DFT results

1. O vacancy in amorphous In–Ga–O with a cation ratio In:Ga of 3:1, structure 6, 180 atoms per cell: HSE06 + transition-state theory with r2SCAN prefactors (remark: a learned potential made the glass; not checked against measurements; corrected for the glass's own relaxation) log₁₀(D₀ / cm² s⁻¹) for charge state +2, 100–400 °C -1.1